{"formula": "Au self-diffusion along the Σ7 (321)[-111] symmetric tilt grain boundary in fcc Au", "xc": "r2SCAN meta-GGA", "remark": "this method missed its lab check", "vacancy migration barrier along [-111] (Au vacancy) [eV]": 0.20, "vacancy migration barrier along [1-45] (Au vacancy) [eV]": 0.37, "gold self-interstitial migration barrier, [-111] direction [eV]": 0.33}